First-principles data

## fluorite ruthenium oxide
GGA-PBE results
calculated lowest direct band-gap energy E_dir: 0.942 eV